At the DFT (r2SCAN) level, tetragonal Al$_2$SnTe in I$\bar{4}$2d (cell parameters taken from Al$_2$SnSe) shows a c$_{13}$ of 64.63 GPa, a c$_{33}$ of 103.7 GPa, a c$_{44}$ of 35.34 GPa, a Poisson's ratio (Voigt–Reuss–Hill average) of 0.344, a longitudinal sound velocity v$_l$ (polycrystalline) of 4.943 km s⁻¹ and a transverse elastic wave velocity in the polycrystal of 2.411 km s⁻¹.
According to HSE12, tetragonal MgAgP in P4/nmm has a c$_{13}$ of 65.48 GPa, a c$_{33}$ of 137.1 GPa, a c$_{44}$ of 43.00 GPa, a Poisson's ratio (Voigt–Reuss–Hill average) of 0.300, a longitudinal sound velocity v$_l$ (polycrystalline) of 5.173 km s⁻¹ and a transverse elastic wave velocity in the polycrystal of 2.766 km s⁻¹.
At the hybrid DFT (HSE06) level, hexagonal Pd$_2$InTe in P$\bar{6}$m2 shows a c$_{13}$ of 89.16 GPa, a c$_{33}$ of 136.4 GPa, a c$_{44}$ of 55.99 GPa, a Poisson's ratio (Voigt–Reuss–Hill average) of 0.368, a longitudinal sound velocity v$_l$ (polycrystalline) of 4.003 km s⁻¹ and a transverse elastic wave velocity in the polycrystal of 1.827 km s⁻¹.
According to hybrid DFT (HSE06), tetragonal ZrCdMg$_2$ in P4/mmm has a c$_{13}$ of 45.61 GPa, a c$_{33}$ of 95.18 GPa, a c$_{44}$ of 54.44 GPa and a Poisson's ratio (Voigt–Reuss–Hill average) of 0.321.
At the PBEsol+D3 level, Ca4As2HBr in R-3m shows a c$_{13}$ of 28.39 GPa, a c$_{33}$ of 34.32 GPa, a c$_{44}$ of 32.57 GPa, a Poisson's ratio (Voigt–Reuss–Hill average) of 0.257, a longitudinal sound velocity v$_l$ (polycrystalline) of 4.319 km s⁻¹ and a transverse elastic wave velocity in the polycrystal of 2.469 km s⁻¹.
According to DFT (r2SCAN), SrCrFeP2 in I-4m2 has a c$_{13}$ of 52.98 GPa, a c$_{33}$ of 106.0 GPa, a c$_{44}$ of 43.10 GPa, a maximum spin magnetic moment on a single atom of 1.983 μ_B, a Poisson's ratio (Voigt–Reuss–Hill average) of 0.251 and a longitudinal sound velocity v$_l$ (polycrystalline) of 5.602 km s⁻¹.
According to DFT (r2SCAN), tetragonal TiTaNiGa$_5$ in P4/mmm has a c$_{13}$ of 74.36 GPa, a c$_{33}$ of 231.9 GPa, a c$_{44}$ of 71.19 GPa, a maximum spin magnetic moment on a single atom of 0.657 μ_B, a Poisson's ratio (Voigt–Reuss–Hill average) of 0.263 and a longitudinal sound velocity v$_l$ (polycrystalline) of 5.178 km s⁻¹.
According to DFT-PBEsol, CaGdSeS in P4mm (remark: not the ground state) has a c$_{13}$ of 15.51 GPa, a c$_{33}$ of 176.7 GPa, a c$_{44}$ of 31.34 GPa, a maximum spin magnetic moment on a single atom of 6.822 μ_B, a Poisson's ratio (Voigt–Reuss–Hill average) of 0.229 and a longitudinal sound velocity v$_l$ (polycrystalline) of 4.842 km s⁻¹.
According to vdW-DF2, tetragonal Yb$_4$Bi$_2$O in I4/mmm has a c$_{13}$ of 24.06 GPa, a c$_{33}$ of 82.75 GPa, a c$_{44}$ of 25.26 GPa, a median of the energy distribution of optical transitions of 3.057 eV, a Poisson's ratio (Voigt–Reuss–Hill average) of 0.222 and a longitudinal sound velocity v$_l$ (polycrystalline) of 3.001 km s⁻¹.
According to DFT (r2SCAN), tetragonal V$_2$CrMo in P4/mmm (cell parameters taken from V$_2$CrMn) has a c$_{13}$ of 243.5 GPa, a c$_{33}$ of 574.7 GPa, a c$_{44}$ of 66.86 GPa, a maximum spin magnetic moment on a single atom of 0.000 μ_B, a Poisson's ratio (Voigt–Reuss–Hill average) of 0.375 and a longitudinal sound velocity v$_l$ (polycrystalline) of 7.432 km s⁻¹.
At the DFT-PBEsol level, tetragonal MnPd$_2$PtNi$_4$ in P4/mmm shows a c$_{13}$ of 165.7 GPa, a c$_{33}$ of 256.2 GPa, a c$_{44}$ of 122.8 GPa, a maximum spin magnetic moment on a single atom of 3.494 μ_B, a Poisson's ratio (Voigt–Reuss–Hill average) of 0.310 and a longitudinal sound velocity v$_l$ (polycrystalline) of 5.228 km s⁻¹.
At the DFT (LDA) level, trigonal Na$_2$BeGeAs$_2$ in P3m1 shows a c$_{13}$ of 14.33 GPa, a c$_{33}$ of 57.93 GPa, a c$_{44}$ of 9.22 GPa, a median of the energy distribution of optical transitions of 3.160 eV and a Poisson's ratio (Voigt–Reuss–Hill average) of 0.274.
According to DFT-PBEsol, rhombohedral SrZnC$_2$O$_6$ in R$\bar{3}$ has a c$_{13}$ of 65.52 GPa, a c$_{33}$ of 98.68 GPa, a c$_{44}$ of 30.94 GPa, a Poisson's ratio (Voigt–Reuss–Hill average) of 0.349, a longitudinal sound velocity v$_l$ (polycrystalline) of 5.844 km s⁻¹ and a transverse elastic wave velocity in the polycrystal of 2.813 km s⁻¹.
At the DFT-PBEsol level, hexagonal scandium arsenide (ScAs) in P6$_3$/mmc (cell parameters taken from ScSb) shows a c$_{13}$ of 5.29 GPa, a c$_{33}$ of 116.8 GPa, a c$_{44}$ of 32.95 GPa, a Poisson's ratio (Voigt–Reuss–Hill average) of 0.124, a longitudinal sound velocity v$_l$ (polycrystalline) of 4.576 km s⁻¹ and a transverse elastic wave velocity in the polycrystal of 2.997 km s⁻¹.
According to DFT-PBEsol, rhombohedral MgHg$_2$ZnS$_4$ in R3m has a c$_{13}$ of 44.99 GPa, a c$_{33}$ of 104.3 GPa, a c$_{44}$ of 15.92 GPa, a Poisson's ratio (Voigt–Reuss–Hill average) of 0.366, a longitudinal sound velocity v$_l$ (polycrystalline) of 3.958 km s⁻¹ and a transverse elastic wave velocity in the polycrystal of 1.821 km s⁻¹.
According to DFT (r2SCAN), tetragonal NbNi$_2$ in I4/mmm has a c$_{13}$ of 146.1 GPa, a c$_{33}$ of 393.2 GPa, a c$_{44}$ of 75.39 GPa and a Poisson's ratio (Voigt–Reuss–Hill average) of 0.351.
According to WC, tetragonal LiHg$_2$AlSe$_4$ in I$\bar{4}$ has a c$_{13}$ of 39.41 GPa, a c$_{33}$ of 57.72 GPa, a c$_{44}$ of 16.49 GPa, a Poisson's ratio (Voigt–Reuss–Hill average) of 0.366, a longitudinal sound velocity v$_l$ (polycrystalline) of 3.265 km s⁻¹ and a transverse elastic wave velocity in the polycrystal of 1.502 km s⁻¹.
According to DFT (r2SCAN), ZrTiPt2Si2 in R3m has a c$_{13}$ of 115.0 GPa, a c$_{33}$ of 283.9 GPa, a c$_{44}$ of 65.04 GPa, a Poisson's ratio (Voigt–Reuss–Hill average) of 0.315, a longitudinal sound velocity v$_l$ (polycrystalline) of 5.456 km s⁻¹ and a transverse elastic wave velocity in the polycrystal of 2.835 km s⁻¹.
At the DFT-PBEsol level, tetragonal NbFe$_2$Al in P4/mmm shows a c$_{13}$ of 124.2 GPa, a c$_{33}$ of 396.2 GPa, a c$_{44}$ of 96.22 GPa, a Poisson's ratio (Voigt–Reuss–Hill average) of 0.282, a longitudinal sound velocity v$_l$ (polycrystalline) of 6.863 km s⁻¹ and a transverse elastic wave velocity in the polycrystal of 3.784 km s⁻¹.
According to DFT-PBEsol, trigonal ScLaAl$_2$O$_6$ in P$\bar{3}$m1 has a c$_{13}$ of 154.4 GPa, a c$_{33}$ of 279.6 GPa, a c$_{44}$ of 119.0 GPa, a Poisson's ratio (Voigt–Reuss–Hill average) of 0.325, a longitudinal sound velocity v$_l$ (polycrystalline) of 7.570 km s⁻¹ and a transverse elastic wave velocity in the polycrystal of 3.852 km s⁻¹.
According to DFT-PBEsol, Co2VSi2 in I4/mmm (on the lattice of Co2ZrSi2) has a c$_{13}$ of 102.9 GPa, a c$_{33}$ of 278.8 GPa, a c$_{44}$ of 39.58 GPa, a maximum spin magnetic moment on a single atom of 0.847 μ_B, a Poisson's ratio (Voigt–Reuss–Hill average) of 0.284 and a longitudinal sound velocity v$_l$ (polycrystalline) of 5.635 km s⁻¹.
At the DFT-PBEsol level, tetragonal PdNi$_2$Sn in P4/mmm shows a c$_{13}$ of 146.8 GPa, a c$_{33}$ of 246.4 GPa, a c$_{44}$ of 102.7 GPa, a Poisson's ratio (Voigt–Reuss–Hill average) of 0.313, a longitudinal sound velocity v$_l$ (polycrystalline) of 5.261 km s⁻¹ and a transverse elastic wave velocity in the polycrystal of 2.744 km s⁻¹.
At the hybrid DFT (HSE06) level, tetragonal SrMnSb in P4/nmm (at a pressure of 4.5 GPa) shows a c$_{13}$ of 36.51 GPa, a c$_{33}$ of 113.0 GPa, a c$_{44}$ of 28.78 GPa, a maximum spin magnetic moment on a single atom of 4.323 μ_B, a Poisson's ratio (Voigt–Reuss–Hill average) of 0.260 and a longitudinal sound velocity v$_l$ (polycrystalline) of 4.405 km s⁻¹.
According to DFT-PBEsol, tetragonal MnNi$_3$Al$_2$ in P4/mmm has a c$_{13}$ of 155.9 GPa, a c$_{33}$ of 202.4 GPa, a c$_{44}$ of 125.7 GPa, a maximum spin magnetic moment on a single atom of 3.417 μ_B, a MCA energy (positive for easy-axis anisotropy) of -0.004 meV per atom and a MAE per unit volume (positive for easy-axis anisotropy) of -0.058 MJ/m³.
According to DFT-PBEsol, tetragonal Ba$_3$ZnP$_2$O in P4/mmm has a c$_{13}$ of 16.21 GPa, a c$_{33}$ of 144.8 GPa, a c$_{44}$ of 0.56 GPa and a Poisson's ratio (Voigt–Reuss–Hill average) of 0.374.
At the DFT-PBEsol level, rhombohedral Sr$_2$BiI in R$\bar{3}$m shows a c$_{13}$ of 15.21 GPa, a c$_{33}$ of 29.27 GPa, a c$_{44}$ of 14.84 GPa, a Poisson's ratio (Voigt–Reuss–Hill average) of 0.255, a longitudinal sound velocity v$_l$ (polycrystalline) of 2.751 km s⁻¹ and a transverse elastic wave velocity in the polycrystal of 1.577 km s⁻¹.
At the DFT-PBEsol level, Mg3WN4 in I-42m shows a c$_{13}$ of 106.7 GPa, a c$_{33}$ of 177.8 GPa, a c$_{44}$ of 82.53 GPa, a Poisson's ratio (Voigt–Reuss–Hill average) of 0.297, a longitudinal sound velocity v$_l$ (polycrystalline) of 6.492 km s⁻¹ and a transverse elastic wave velocity in the polycrystal of 3.485 km s⁻¹.
At the DFT-PBEsol level, tetragonal W$_2$FePt$_9$ in P4/mmm shows a c$_{13}$ of 237.4 GPa, a c$_{33}$ of 368.4 GPa, a c$_{44}$ of 132.0 GPa, a maximum spin magnetic moment on a single atom of 3.205 μ_B, a Poisson's ratio (Voigt–Reuss–Hill average) of 0.338 and a longitudinal sound velocity v$_l$ (polycrystalline) of 4.557 km s⁻¹.
At the DFT (r2SCAN) level, tetragonal Pt$_4$Co$_4$Ge in I4/mmm shows a c$_{13}$ of 184.5 GPa, a c$_{33}$ of 296.6 GPa, a c$_{44}$ of 128.4 GPa, a maximum spin magnetic moment on a single atom of 1.966 μ_B, a m$_L$ (most magnetic element) of 0.078 μ_B and a Poisson's ratio (Voigt–Reuss–Hill average) of 0.328.
According to DFT-PBEsol, Sc2Au in I4/mmm has a c$_{13}$ of 69.00 GPa, a c$_{33}$ of 82.80 GPa, a c$_{44}$ of 47.79 GPa, a Poisson's ratio (Voigt–Reuss–Hill average) of 0.339, a longitudinal sound velocity v$_l$ (polycrystalline) of 3.902 km s⁻¹ and a transverse elastic wave velocity in the polycrystal of 1.927 km s⁻¹.
According to DFT (r2SCAN), Mn3Ag2 in I4/mmm has a c$_{13}$ of 66.47 GPa, a c$_{33}$ of 99.91 GPa, a c$_{44}$ of 56.19 GPa, a maximum spin magnetic moment on a single atom of 4.035 μ_B, a Poisson's ratio (Voigt–Reuss–Hill average) of 0.311 and a longitudinal sound velocity v$_l$ (polycrystalline) of 4.111 km s⁻¹.
According to DFT (r2SCAN), tetragonal FePt$_4$Zn in P4/mmm has a c$_{13}$ of 190.8 GPa, a c$_{33}$ of 290.3 GPa, a c$_{44}$ of 88.39 GPa, a maximum spin magnetic moment on a single atom of 3.377 μ_B, a m$_L$ (most magnetic element) of 0.045 μ_B and a Poisson's ratio (Voigt–Reuss–Hill average) of 0.352.